DFT results

compound	space group	system	functional	remark	result
cubic Y2O3	Ia-3	interstitial H next to interstitial H, charge +1, spin 1/2, about C1 symmetry, nucleus: O with 4 Y at 2.21 to 2.33 Å, 2.55 Å from the atom with the most spin	r2SCAN on HSE06 geometries	this charge is never the stable one; in a test radical the isotropic part was over 25% off the all-electron value	¹⁷O hyperfine coupling (Axx + Ayy + Azz)/3 -13.9 MHz; ¹⁷O dipolar hyperfine coupling T (A∥ = a_iso + 2T) -9.30 MHz
monoclinic HfO2	P21/c	W on Hf's site next to a vacancy of O, charge -2, spin 1, on the O site with 3 Hf at a mean 2.08 Å, about C1 symmetry, nucleus: O with 2 Hf at 2.03 to 2.14 Å and 1 W at 2.06 Å, 2.06 Å from the atom with the most spin	r2SCAN on HSE06 geometries	the ground state is unsure; in a test radical the isotropic part was over 25% off the all-electron value	¹⁷O hyperfine coupling (Axx + Ayy + Azz)/3 -6.78 MHz; ¹⁷O dipolar hyperfine coupling T (A∥ = a_iso + 2T) 2.96 MHz
alpha-quartz SiO2	-	Ge_Si–Na_i center, charge 0, spin 1/2, about C1 symmetry, nucleus: O with 1 Si at 1.60 Å, 1 Ge at 1.85 Å and 1 Na at 2.19 Å, 1.85 Å from the atom with the most spin	r2SCAN on HSE06 geometries	this charge is never the stable one; in a test radical the isotropic part was over 25% off the all-electron value	¹⁷O hyperfine coupling (Axx + Ayy + Azz)/3 -32.3 MHz; ¹⁷O dipolar hyperfine coupling T (A∥ = a_iso + 2T) -4.87 MHz
α-Al2O3	-	Mg_Al–Y_Al center, charge +1, spin 1, about C1 symmetry, nucleus: O with 3 Al at 1.89 to 1.95 Å, 1 O at 2.16 Å and 1 Mg at 2.41 Å, 2.76 Å from the atom with the most spin	HSE06	-	¹⁷O hyperfine coupling (Axx + Ayy + Azz)/3 -29.9 MHz; ¹⁷O dipolar hyperfine coupling T (A∥ = a_iso + 2T) -48.8 MHz; ¹⁷O quadrupolar coupling constant CQ -9.49 MHz; η 0.23; spin density integrated over the atom's Voronoi cell 0.607 electrons; l = 0 projected spin population in the atom's PAW sphere 0.012 electrons
monoclinic ZrO2	P21/c	Te on O's site, charge +1, spin 1/2, on the O site with 3 Zr at a mean 2.09 Å, about C1 symmetry, nucleus: O with 3 Zr at 2.07 to 2.22 Å, 3.03 Å from the atom with the most spin	HSE06	this charge is never the stable one	¹⁷O hyperfine coupling (Axx + Ayy + Azz)/3 -6.63 MHz; ¹⁷O dipolar hyperfine coupling T (A∥ = a_iso + 2T) -2.81 MHz; ¹⁷O quadrupolar coupling constant CQ 1.43 MHz; η 0.09; spin density integrated over the atom's Voronoi cell 0.021 electrons; l = 0 projected spin population in the atom's PAW sphere 0.001 electrons
wurtzite ZnO	P63mc	Pt_Zn, charge -1, spin 1/2, about Cs symmetry, nucleus: O with 4 Zn at 1.96 to 1.99 Å, 3.09 Å from the atom with the most spin	HSE06	-	¹⁷O hyperfine coupling (Axx + Ayy + Azz)/3 -47.3 MHz; ¹⁷O dipolar hyperfine coupling T (A∥ = a_iso + 2T) -6.75 MHz; ¹⁷O quadrupolar coupling constant CQ 0.49 MHz; η 0.21; spin density integrated over the atom's Voronoi cell 0.049 electrons; l = 0 projected spin population in the atom's PAW sphere 0.006 electrons
α-quartz GeO2	P3121	Y on Ge's site next to a vacancy of O, charge 0, spin 1/2, about C1 symmetry, nucleus: O with 2 Ge at 1.79 to 1.82 Å and 1 Y at 2.62 Å, part of the defect, 1.82 Å from the atom with the most spin	PBEsol on HSE06 geometries	this charge is never the stable one	¹⁷O hyperfine coupling (Axx + Ayy + Azz)/3 -53.8 MHz; ¹⁷O dipolar hyperfine coupling T (A∥ = a_iso + 2T) -20.0 MHz; ¹⁷O quadrupolar coupling constant CQ 6.68 MHz; spin density integrated over the atom's Voronoi cell 0.127 electrons
B1 MgO	-	Ni_Mg, charge -1, spin 1/2, about D2h symmetry, nucleus: O with 5 Mg at 1.99 to 2.09 Å and 1 Ni at 2.23 Å, 2.23 Å from the atom with the most spin, mean of 2 alike	r2SCAN on HSE06 geometries	in a test radical the isotropic part was over 25% off the all-electron value	¹⁷O hyperfine coupling (Axx + Ayy + Azz)/3 -10.4 MHz; ¹⁷O dipolar hyperfine coupling T (A∥ = a_iso + 2T) -2.71 MHz
zinc-blende GaP	-	O_P–S_P center, charge +1, spin 1/2, about Cs symmetry, nucleus: O with 3 Ga at 2.00 to 2.01 Å, part of the defect, 2.84 Å from the atom with the most spin	r2SCAN on HSE06 geometries	this charge is never the stable one; in a test radical the isotropic part was over 25% off the all-electron value	¹⁷O hyperfine coupling (Axx + Ayy + Azz)/3 -136 MHz; ¹⁷O dipolar hyperfine coupling T (A∥ = a_iso + 2T) -9.87 MHz
C	Fd-3m	Mg_C–O_C center, charge +1, spin 3/2, about Cs symmetry, nucleus: O with 2 C at 1.42 Å and 1 Mg at 1.72 Å, part of the defect, 2.09 Å from the atom with the most spin	PBEsol on HSE06 geometries	the ground state is unsure	¹⁷O hyperfine coupling (Axx + Ayy + Azz)/3 -59.4 MHz; ¹⁷O dipolar hyperfine coupling T (A∥ = a_iso + 2T) -5.18 MHz; ¹⁷O quadrupolar coupling constant CQ -11.8 MHz; spin density integrated over the atom's Voronoi cell 0.108 electrons
anatase TiO2	I41/amd	F_O–Mg_Ti center, charge 0, spin 1/2, about C2v symmetry, nucleus: O with 3 Ti at 1.92 to 2.00 Å, 2.7 Å from the atom with the most spin, mean of 4 alike	DD-PBE0 on HSE06 geometries	this charge is never the stable one	¹⁷O hyperfine coupling (Axx + Ayy + Azz)/3 -8.68 MHz; ¹⁷O dipolar hyperfine coupling T (A∥ = a_iso + 2T) -7.20 MHz; ¹⁷O quadrupolar coupling constant CQ -1.12 MHz; spin density integrated over the atom's Voronoi cell 0.042 electrons
hafnium zirconium oxide (HfZrO4)	Pc	Ga_Hf–H_i center, polar orthorhombic phase, Hf and Zr in alternate (001) planes, charge -1, spin 1/2, about C1 symmetry, nucleus: O with 1 Ga at 1.87 Å, 1 Hf at 2.08 Å and 1 Zr at 2.13 Å, 1.87 Å from the atom with the most spin	PBEsol on HSE06 geometries	this charge is never the stable one	¹⁷O hyperfine coupling (Axx + Ayy + Azz)/3 -55.0 MHz; ¹⁷O dipolar hyperfine coupling T (A∥ = a_iso + 2T) -8.92 MHz; ¹⁷O quadrupolar coupling constant CQ -3.24 MHz; spin density integrated over the atom's Voronoi cell 0.059 electrons
beta-Ga2O3	C2/m	Al_Ga–Mg_Ga center, charge +1, spin 1, on the Ga site with 6 O at a mean 2.00 Å and the Ga site with 6 O at a mean 2.00 Å, about C1 symmetry, nucleus: O with 2 Ga at 1.86 to 1.87 Å and 1 Al at 1.88 Å, 5.12 Å from the atom with the most spin	DD-PBE0 on HSE06 geometries	-	¹⁷O hyperfine coupling (Axx + Ayy + Azz)/3 -5.27 MHz; ¹⁷O dipolar hyperfine coupling T (A∥ = a_iso + 2T) -4.68 MHz; ¹⁷O quadrupolar coupling constant CQ 5.90 MHz; spin density integrated over the atom's Voronoi cell 0.051 electrons
tetragonal SrTiO3	-	Co_Ti, charge +1, spin 1, about C1 symmetry, nucleus: O with 1 Co at 1.85 Å, 1 Ti at 2.14 Å and 4 Sr at 2.69 to 2.76 Å, 1.85 Å from the atom with the most spin	HSE06	a lower, rearranged state exists; some of the distortion may be the host's own	¹⁷O hyperfine coupling (Axx + Ayy + Azz)/3 -3.58 MHz; ¹⁷O dipolar hyperfine coupling T (A∥ = a_iso + 2T) 12.5 MHz; ¹⁷O quadrupolar coupling constant CQ -10.9 MHz; η 0.06; spin density integrated over the atom's Voronoi cell -0.135 electrons; l = 0 projected spin population in the atom's PAW sphere -0.001 electrons
cassiterite (SnO2)	-	Y_Sn, charge 0, spin 1/2, about Cs symmetry, nucleus: O with 2 Sn at 2.14 to 2.15 Å and 1 Y at 2.38 Å, with the most spin	r2SCAN on HSE06 geometries	in a test radical the isotropic part was over 25% off the all-electron value	¹⁷O hyperfine coupling (Axx + Ayy + Azz)/3 -71.0 MHz; ¹⁷O dipolar hyperfine coupling T (A∥ = a_iso + 2T) -93.8 MHz
hexagonal La2O3	P-3m1	Ti_La, charge +2, spin 1/2, about Cs symmetry, nucleus: O with 1 Ti at 1.83 Å and 3 La at 2.57 to 2.79 Å, 2.97 Å from the atom with the most spin, mean of 2 alike	r2SCAN on HSE06 geometries	in a test radical the isotropic part was over 25% off the all-electron value	¹⁷O hyperfine coupling (Axx + Ayy + Azz)/3 -6.93 MHz; ¹⁷O dipolar hyperfine coupling T (A∥ = a_iso + 2T) -6.74 MHz